Mo4C2H (Fd-3m) by DFT (r2SCAN) → ΔH_f -0.1 eV/atom
KNaGa2Se4 (I422) by r2SCAN+rVV10 → ΔH_f -1.0 eV/atom
thallium molybdenum selenide (TlMo3Se3) (P63/m) by DFT (r2SCAN) → ΔH_f -0.6 eV/atom
potassium cobalt thallium hydride (K2CoTlH6) (Fm-3m) by DFT (PBE) → ΔH_f -0.1 eV/atom
La4BiO4(SO4)(OH)S2 (Cc) by DFT (r2SCAN) → ΔH_f -2.6 eV/atom
SnClF (Aem2) by DFT (r2SCAN) → ΔH_f -1.8 eV/atom
indium gallium sulfide (InGaS2) (I4/mcm) by rev-vdW-DF2 → ΔH_f -0.4 eV/atom
Th2N2Te (I4/mmm) by hybrid DFT (HSE06) → ΔH_f -2.0 eV/atom
GeTe (P63mc) by DFT (r2SCAN) → ΔH_f 0.0 eV/atom; vs experimental value: GeTe (R3m): formation enthalpy -7.8 kcal/mol (298 K)
niobium sulfide (NbS) (P-6m2) by DFT (r2SCAN) → ΔH_f -1.1 eV/atom
InTaS2 (P-6m2) by rev-vdW-DF2 → ΔH_f -0.9 eV/atom
scandium tungsten carbide (ScWC2) (R-3m) by DFT (r2SCAN) → ΔH_f -0.5 eV/atom
LiPtAl2 (Fm-3m) by DFT (PBEsol) → ΔH_f -0.8 eV/atom
LiSbS2 (Pna21) by r2SCAN+rVV10 → ΔH_f -0.8 eV/atom
ScO(OH) (Cmc21) by r2SCAN+D4 → ΔH_f -2.9 eV/atom; vs experimental value: ScO(OH) (orthorhombic): formation enthalpy -1093.3 kJ/mol (298 K)
Ir3CuZn2Al2 (P4/mmm) by DFT (r2SCAN) → ΔH_f -0.6 eV/atom
barium magnesium molybdenum oxide (Ba2MgMoO6) (Fm-3m) by r2SCAN+rVV10 → ΔH_f -3.0 eV/atom
cubic double perovskite Ba2YIrO6 by DFT (r2SCAN) → ΔH_f -2.6 eV/atom
CdGa2SiAs4 (I-42m) by hybrid DFT (HSE06) → ΔH_f -0.3 eV/atom
SCl6 (R-3) by r2SCAN+rVV10 → ΔH_f -0.1 eV/atom
Cd2ZnTeO6 (R3) by hybrid DFT (HSE06) → ΔH_f -1.2 eV/atom
Sc2Al2SiC3O2 (P3m1) by DFT (r2SCAN) → ΔH_f -1.5 eV/atom
Li3Pt2Bi2 (I-42d) by DFT (r2SCAN) → ΔH_f -0.6 eV/atom
lanthanum beryllium silicide (LaBeSi) (P-6m2) by DFT (r2SCAN) → ΔH_f -0.6 eV/atom